Formula; Symmetry; System; expt.; Theory; Remark; Calculated band gap [eV]
SnTaTi2; P4/mmm; -; -; HSE06; -; 0.0
ZrNiSi; I4/mmm; -; -; TM; -; 0.0
BeGe2MgP4; I-4; (110) in-plane biaxial strain of +1%; -; LDA; -; 1.0
Au6In3Nb2Ta; Cmmm; -; -; HSEsol; -; 0.0
Ti2IrGe5; C222; -; -; rev-vdW-DF2; -; 0.0
CrN3Sc2; C2/m; -; -; PBEsol; -; 0.0
Sr2CuS3; Immm; on the lattice of Ba2CuS3; -; HSE12; -; 0.0
BLiS4Si; I-4; -; -; HSE06; -; 4.0
As4Li6LuY; C2/m; +3% equibiaxial strain in (100), other strain components zero; -; DD-RSH-CAM+SOC; -; 0.6
Cu3Ir6MgZn2; Cmm2; -; -; HSE06; -; 0.0
BaCaAg4Sn4; Cmmm; -; -; HSE06; -; 0.0
MoS4Se4W3; P1; -; -; HSE06+D3(BJ); -; 1.2
Cd4MgTe6Zn; P3m1; -; -; HSE06; -; 1.7
AsF4; P1; at 1.5 GPa; -; LDA; -; 4.2
InO6V3; R3; -; -; PBEsol; -; 0.0
monoclinic As2Te3; -; (001) in-plane biaxial strain of +1%; unstrained As2Te3 (C2/m): band gap = 1.0 eV (298 K); HSE06+D3; -; 0.7
H2RbSn; C2; constrained to the RbGeH2 lattice; -; HSE06; -; 2.6
Cs2F6InLi; P-3m1; applied [11-20]–[0001] shear of +0.75%; -; HSE06; -; 7.7
CaYAgS3; C2/m; -; -; HSE06; -; 1.6
ScGaAlN3; P3m1; -1.5% biaxial strain in the (0001) plane; -; PBEsol; -; 1.3
Cd4HgSe6Zn; P1; -; -; revPBE0; -; 2.0
delafossite CuInO2; -; [11-20] axis strained uniaxially by -0.75%; -; HSE06; -; 1.7
Co3Cr; Pm-3m; -; -; PBEsol; doubtful; 0.0
BaCuSrZn; R3m; constrained to the BaSrPtZn lattice; -; r2SCAN+D3(BJ)-ATM; -; 0.0
AgAl2Au2La; P-3m1; constrained to the SrAu2AgAl2 lattice; -; PBEsol; -; 0.0
BrNSn; P4/nmm; -; -; r2SCAN; -; 0.0
Cd4SeTe4Zn; Imm2; -; -; HSE06; -; 1.5
O4SrW; P2/c; -; -; v2-sregTM; -; 3.4
Al2Be2NP5Si2; P1; -; -; HSE06; -; 1.7
Al4Pt4TaV3; P-43m; -; -; PBEsol+DMFT; -; 0.0
PrIrPt; Imma; -1% uniaxial strain along [100]; -; HSE06; -; 0.0
Be2Hg2STe3; Pmm2; -; -; HISS; -; 1.3